First-principles data

orthorhombic RbB5O6(OH)4·2H2O [Aea2, #41] was studied in r2SCAN+rVV10 shifted to the HSE06 gap, where its static refractive index n(0) equals 1.46, its optical dielectric constant equals 2.14, its 589 nm refractive index equals 1.47, its static electronic birefringence equals 0.045, its birefringence at 589 nm equals 0.047 and its Abbe number (ν_d) equals 87.
triclinic C24H22CuN4O10S2 [P-1, #2] was studied in r2SCAN+rVV10 shifted to the HSE06 gap, where its static refractive index n(0) equals 1.78, its optical dielectric constant equals 3.16, its 589 nm refractive index equals 1.82, its static electronic birefringence equals 0.411, its birefringence at 589 nm equals 0.470 and its Abbe number (ν_d) equals 23.
Within r2SCAN+rVV10 shifted to the HSE06 gap, PbPaNS2 [P4/nmm] is found to have a static refractive index n(0) of 3.44, an optical dielectric constant of 11.8, a 589 nm refractive index of 4.17, a static electronic birefringence of 0.200, a birefringence at 589 nm of 0.231 and a direct absorption onset at α = 1 μm⁻¹ of 1.57 eV.
orthorhombic CaIn2S4 [Cmcm, #63] was studied in r2SCAN shifted to the HSE06 gap, where its static refractive index n(0) equals 2.63, its optical dielectric constant equals 6.92, its 589 nm refractive index equals 2.94, its static electronic birefringence equals 0.068, its birefringence at 589 nm equals 0.201 and its direct absorption onset at α = 1 μm⁻¹ equals 2.09 eV.
Within r2SCAN+rVV10 shifted to the HSE06 gap, monoclinic C7H5ClO2Ru [P2_1/c, #14] is found to have a static refractive index n(0) of 1.85, an optical dielectric constant of 3.41, a 589 nm refractive index of 1.89, a static electronic birefringence of 0.146, a birefringence at 589 nm of 0.171 and an Abbe number (ν_d) of 27.
monoclinic Tl2ScPuSe4 [P2/m, #10] was studied in r2SCAN+rVV10 shifted to the HSE06 gap, where its static refractive index n(0) equals 2.80, its optical dielectric constant equals 7.83, its 589 nm refractive index equals 2.88, its static electronic birefringence equals 0.027, its birefringence at 589 nm equals 0.681 and its direct absorption onset at α = 1 μm⁻¹ equals 1.98 eV.
tetragonal K2NpF8 [I4/mmm, #139] was studied in r2SCAN shifted to the HSE06 gap, where its static refractive index n(0) equals 1.51, its optical dielectric constant equals 2.29, its 589 nm refractive index equals 1.54, its static electronic birefringence equals 0.022, its birefringence at 589 nm equals 0.026 and its Abbe number (ν_d) equals 30.
C5H5NO2 [P212121] was studied in r2SCAN+rVV10 shifted to the HSE06 gap, where its static refractive index n(0) equals 1.74, its optical dielectric constant equals 3.04, its 589 nm refractive index equals 1.79, its static electronic birefringence equals 0.243, its birefringence at 589 nm equals 0.273 and its Abbe number (ν_d) equals 22.
Within r2SCAN+rVV10 shifted to the HSE06 gap, orthorhombic Rb3VTe2Se2 [Fmm2, #42] is found to have a static refractive index n(0) of 2.33, an optical dielectric constant of 5.44, a 589 nm refractive index of 3.00, a static electronic birefringence of 0.068, a birefringence at 589 nm of 0.318 and a direct absorption onset at α = 1 μm⁻¹ of 1.74 eV.
Within r2SCAN+rVV10 shifted to the HSE06 gap, orthorhombic RaGdAgTe3 [Cmcm, #63] is found to have a static refractive index n(0) of 2.79, an optical dielectric constant of 7.80, a 589 nm refractive index of 3.17, a static electronic birefringence of 0.085, a birefringence at 589 nm of 0.189 and a direct absorption onset at α = 1 μm⁻¹ of 1.77 eV.
tetragonal Mg30FeVO32 [P4/mmm, #123] was studied in r2SCAN+U shifted to the HSE06 gap, where its static refractive index n(0) equals 1.72, its optical dielectric constant equals 2.96, its 589 nm refractive index equals 1.74, its static electronic birefringence equals 0.000, its birefringence at 589 nm equals 0.001 and its Abbe number (ν_d) equals 60.
monoclinic Pb2CuNpO6 [C2/m, #12] was studied in r2SCAN shifted to the HSE06 gap, where its static refractive index n(0) equals 2.39, its optical dielectric constant equals 5.70, its 589 nm refractive index equals 2.50, its static electronic birefringence equals 0.039, its birefringence at 589 nm equals 0.078 and its Abbe number (ν_d) equals 16.
tetragonal LiCdPSe4 [I-4, #82] was studied in r2SCAN+rVV10 shifted to the HSE06 gap, where its static refractive index n(0) equals 2.34, its optical dielectric constant equals 5.46, its 589 nm refractive index equals 2.48, its static electronic birefringence equals 0.113, its birefringence at 589 nm equals 0.118 and its Abbe number (ν_d) equals 12.
Within r2SCAN shifted to the HSE06 gap + SOC, triclinic K2AtBr5 [P-1, #2] is found to have a static refractive index n(0) of 2.17, an optical dielectric constant of 4.69, a static electronic birefringence of 1.047, a birefringence at 589 nm of 3.330, a direct absorption onset at α = 1 μm⁻¹ of 2.01 eV and a calculated optical absorption onset relative to E_g of 0.03 eV.
Within r2SCAN shifted to the HSE06 gap, KMgCl3 [Pnma] is found to have a static refractive index n(0) of 1.67, an optical dielectric constant of 2.78, a 589 nm refractive index of 1.69, a static electronic birefringence of 0.001, a birefringence at 589 nm of 0.001 and an Abbe number (ν_d) of 50.
Within r2SCAN shifted to the HSE06 gap, monoclinic Tl2Rh2SnO6 [C2/m, #12] is found to have a static refractive index n(0) of 2.55, an optical dielectric constant of 6.51, a 589 nm refractive index of 2.86, a static electronic birefringence of 0.306, a birefringence at 589 nm of 0.499 and a direct absorption onset at α = 1 μm⁻¹ of 2.16 eV.